First-principles data

We ran ωB97M-V//ωB97X-D3(BJ) on the gas-phase dissociation Ti(NHMe)(NMe2)3⁺ → Ti(NMe2)3 + NHMe⁺ (rearranged) (remark: not checked against measurements) and found that its dissociation energy at 0 K is 2.58 eV.

When the nitrogen vacancy with an added oxygen atom near the interface of Al2O3 deposited on Al0.25Ga0.75N(0001) (1.5 Å from the Al2O3/Ga-face Al0.25Ga0.75N(0001) interface (interface 1), on the Al0.25Ga0.75N side) is calculated with hybrid DFT (HSE06) (remark: one site in one model; the defect moves or rebonds away from this site; not checked against measurements), the binding energy Eb referenced to an isolated O atom, positive for a bound state, with the defect charge unchanged at +1 is 7.27 eV, the Eb vs. free O atom (EF = Ev + Eg/2 in Al0.25Ga0.75N, > 0 if bound) is 7.27 eV and the O binding energy Eb (free-atom reference, positive if bound, EF at the Al0.25Ga0.75N CBM) is 7.27 eV.

We ran harmonic transition-state theory on rev-vdW-DF2 on the reaction Sc(MeCp)3* → Sc(MeCp)2* + (MeCp)* on Al/Sc-terminated Al3Sc(111) precovered with 2.5 CH3CH(CH2)CH3 per nm² (slab cell with a surface area of 2.03 nm²) (remark: this method missed its lab check on clean surfaces' barriers; the barrier may be too high, as the path starts above the reactants' lowest state; only an estimate, as no saddle converged; may be too fast, as any rise to the separated fragments isn't counted) and found that its log10(k1/s⁻¹), forward step, T = 200 °C is -1.6, its log10(k1/s⁻¹), forward step, T = 300 °C is 0.9 and its log10(k1/s⁻¹), forward step, T = 400 °C is 2.6.

When an O atom (bonded to 1 Ga and 3 Zn at 1.87 to 2.07 Å) in amorphous Ga-Zn oxide (Ga:Zn = 1:1) (defect-free, quenched sample 7) is calculated with r2SCAN with semicore states (remark: such values missed their lab check; a learned potential made the glass), the ¹⁷O quadrupolar coupling constant C_Q is 3.12 MHz.

When the cleavage of the Si–H bond in the silicon cluster model SiH(SiH3)2–H by HF in aqueous solution (cluster-continuum, 1 added explicit waters, etchant at 1 M, direct pathway without adduct intermediate) is calculated with PBE0-D3(BJ)/SMD//B3LYP-D4 (remark: this method missed its lab check), the largest free energy barrier at 25 °C measured from the reactants or any preceding minimum is 143.0 kJ/mol and the decadic logarithm of the Eyring–Polanyi rate per bond in s⁻¹ at 25 °C with etchant at 1 mol dm⁻³ is -12.3.

When an O atom (bonded to 1 In and 2 Ga; 2.95 Å from the defect) at an O vacancy holding one H (charge +1; as H on metal; the missing O was bonded to 2 In, 1 Ga and 1 Zn; nearest metals Ga at 1.9 Å, In at 2.3 Å, Zn at 2.5 Å, In at 2.7 Å and In at 3.9 Å) in amorphous mixed oxide of indium, gallium and zinc in the atomic proportions 4:1:1 is calculated with DFT (r2SCAN) (remark: such values missed their lab check; a learned potential made the glass), the ¹⁷O quadrupolar coupling constant C_Q is 5.97 MHz and the asymmetry ηQ of the quadrupole coupling tensor is 0.61.

We ran rev-vdW-DF2 on Al(CH3)2 on Al/Co-terminated CoAl(110) with 3.3 preadsorbed PF3 per nm² (slab cell with a surface area of 0.91 nm²) (remark: an adsorbed state may be short-lived) and found that its Bader charge on the adsorbate (net) is 0.67 e, its ΔΦ_ads is -0.27 eV and its highest harmonic vibrational frequency of the adsorbate is 3014 1/cm.

When an isolated [100] nanowire with a diameter of 0.63 nm, made of Pt2Si (I4/mmm) (longitudinal transport at 300 K, one 8-atom Pt5Si3 unit per period, from projections onto atom-centered spheres) is calculated with DFT (r2SCAN) (remark: partly reconstructed from the ideal cut; gapped, so only thermal carriers conduct and the value is very unsure), the G_undercoordinated/G_total (ballistic) is 87.0 %.

When the gas-phase dissociative electron attachment e⁻ + CrCp(CO)2(NO) → Cr(CO)2(NO)⁻ + Cp is calculated with PBE0-D3(BJ)//ωB97X-D3(BJ) (remark: not checked against measurements; the double hybrid and the other functionals disagree), the thermochemical onset at 0 K is 2.74 eV.

We ran r2SCAN+rVV10 on the etch step *RuCl2 + *Cl → RuCl3(g) (the Ru is an adatom, and takes Cl from the terrace) on Ru(10-10) with 1.1 Cl per nm² on its terrace (0.92 nm² cell) (remark: not checked against measurements; its electronic state is in doubt; r2SCAN+rVV10's magnetism here may be an artefact) and found that its ΔE_rxn before desorption of the products is 0.35 eV.

When the reaction of SiH3-SiH3 with H2O in water breaking the Si-Si bond (Si cluster model) (+4 explicit H2O, pure H2O, direct, no adduct, not the lowest path found) is calculated with r2SCAN-D4/SMD//B3LYP-D4 (remark: this method missed its lab check), the largest free energy barrier at 25 °C measured from the reactants or any preceding minimum is 125.0 kJ/mol.

We ran r2SCAN+rVV10//rev-vdW-DF2 on the reaction Al(CH3CH(CH2)CH3)3* → Al(CH3CH(CH2)CH3)2* + CH3CH(CH2)CH3* on Al-terminated RuAl(100) precovered with 1.9 (EtCp) per nm² (slab cell with a surface area of 1.61 nm²) (remark: the same calculation in rev-vdW-DF2 missed its lab check on clean surfaces' barriers; the layer rearranges into a lower form than its reference; counts from the reactant's rearranged layer; the top may be too high, as its layer is in a higher form than the reactant's; the search may have missed a lower arrangement of the layer) and found that its Ea from the adsorbed reactant is 1.14 eV.